Computed values

Calculations on the (110) facet of BaSrSi (F-43m) (10.9 Å slab) with HSE06 yield an E_vac − E_VBM of 2.8 eV.
Calculations on the (100) facet of dicalcium stannate (Pbam) (8.6 Å slab) with r2SCAN yield an E_vac − E_VBM of 5.8 eV.